crystal & space group & theory & remark & incompressibility [GPa] \\
\hline
cubic TiNbMo$_4$ & F-43m, no. 216 & HSE06 & - & 233 \\
monoclinic NbSi$_3$C$_3$Sn & Pm, no. 6 & PBEsol & - & 118 \\
cubic ordered PtAl$_{0.75}$Ga$_{0.25}$Ge & P-43m, no. 215 & HSE06 & - & 139 \\
orthorhombic ScZr$_2$ZnCu$_2$Al$_3$ & Amm2, no. 38 & PET-OMAD-S (machine-learned potential) & - & 105 \\
tetragonal CoRh$_2$Ni & I-4m2, no. 119 & SevenNet-l3i5 (machine-learned potential) & - & 259 \\
rhombohedral HgInAsSe & R3m, no. 160 & PBEsol & - & 53 \\
WTa2Al & P42/mmc & EAM (force field) & doubtful: the cell is unstable against strain in DFT & 191 \\
tetragonal Ba$_2$Zn$_2$OSe$_2$F$_2$ & I4/mmm, no. 139 & PBEsol & - & 68 \\
monoclinic Cd$_3$In$_2$GaBi$_3$S$_3$ & Cm, no. 8 & MACE-MPA-0 (machine-learned potential) & - & 41 \\
CaNiAuSi2 & I-4m2 & PET-OMat-S (machine-learned potential) & - & 102 \\
cubic Ti$_3$ZnC & Pm-3m, no. 221 & SG4 & - & 161 \\
orthorhombic TiCuAl & Imma, no. 74 & MACE-MPA-0 (machine-learned potential) & - & 121 \\